- SiGe(110) contacted by YPb<sub>3</sub>: r²SCAN with HSE06 band edges (remark: this method failed its lab check) barrier height Φ<sub>Bn</sub> 0.43 eV, barrier height Φ<sub>Bp</sub> 0.61 eV
- Sn impurity on the Ga site at the Pt(110)/β-Ga<sub>2</sub>O<sub>3</sub>(100) interface, 1.89×10¹⁴/cm²: r²SCAN (remark: a lone dopant may differ; an idealized interface; this method failed its lab check on Si and Ge) electron Schottky barrier height 0.53 eV, barrier height for hole injection from the contact 2.49 eV
- Ag(001) on a NaF(001) (rock salt structure) substrate: r²SCAN+rVV10 with HSE06 band edges barrier height Φ<sub>Bn</sub> 4.03 eV
- GaN(000-1) contacted by Ta<sub>2</sub>Ni: r²SCAN with HSE06 band edges (remark: this method failed its lab check) barrier height Φ<sub>Bn</sub> 1.03 eV, barrier height Φ<sub>Bp</sub> 2.12 eV